Q: What does CCSD(T) with measured sublimation enthalpies and rev-vdW-DF2's formation energy of the solid give for the reaction Mo(N(CH3)2)4(g) + 2 SiH4(g) → MoSi2(s) + 4 CH3NCH2(g) + 6 H2(g)?
A: The 298 K reaction enthalpy is -0.03 eV.